Computed values

CsScS2 (R3m), (11-20) surface, 17.2 Å film by r2SCAN+rVV10+SOC => electron affinity χ 2.02 eV
Bi2Sb2S3Te3 (P2/m), sheet, 2 layers thick by rVV10 => electron affinity χ 5.10 eV
CdSnAsSb (R3m), (11-20) slab, 8.9 Å slab by optB86b-vdW => electron affinity χ 4.52 eV
Be2SeTe (I-42d), (110) surface, 11.4 Å film by PBEsol+D3 => electron affinity χ 3.70 eV
Ca2MgO3 (P-3m1), (11-20) slab, 9.7 Å slab by GGA-PBEsol => electron affinity χ 1.47 eV
Sr2MgSb2 (Cmc21), (110) slab, 9.2 Å slab by HSE => electron affinity χ 2.14 eV
CsHgBrI2 (P21/m), (110) slab, 10.2 Å slab by TASK => electron affinity χ 3.43 eV
Ga3NPAs (Imm2), (010) slab, 7.4 Å slab by MS2 => electron affinity χ 4.62 eV
PdTl2F6 (P-3m1), (10-10) slab, 10.2 Å slab by HISS => electron affinity χ 4.19 eV
cesium hexachloroselenate(IV) (Fm-3m), (110) slab, 3.6 Å slab by optB88-vdW => electron affinity χ 3.43 eV
Zr3S3Se2Te (Cm), sheet, 1L by TASK (remark: doubtful) => electron affinity χ 4.74 eV
ScTaCo2Bi2 (Pmn21), (100) slab, 8.6 Å slab by SG4 => electron affinity χ 3.85 eV